Computed values

Formula	Theory	Remark	Result
PtS(110)/Nb2O5(001) stack	r2SCAN+rVV10	-	work of separation 0.46 J m⁻²; minimum atom–atom distance between film and substrate 2.04 Å; interfacial dipole shift 0.11 eV
LaPt2(100)/As2Te3(001) stack	r2SCAN+rVV10	-	minimum atom–atom distance between film and substrate 2.43 Å; interfacial dipole shift -1.17 eV
a-B0.7Sc0.3O1.5/AlGaAs2 interface	r2SCAN with hybrid band edges	a learned potential made the glass; this method failed its lab check	conduction band offset of B0.7Sc0.3O1.5 with respect to AlGaAs2 2.104 eV; valence band offset of AlGaAs2 with respect to B0.7Sc0.3O1.5 4.394 eV
film of Y3Al5O12(110) on ZnSe2(110)	r2SCAN+rVV10 with HSE06 band edges	-	valence band offset of Y3Al5O12 with respect to ZnSe2 -2.99 eV; conduction band offset of Y3Al5O12 with respect to ZnSe2 1.60 eV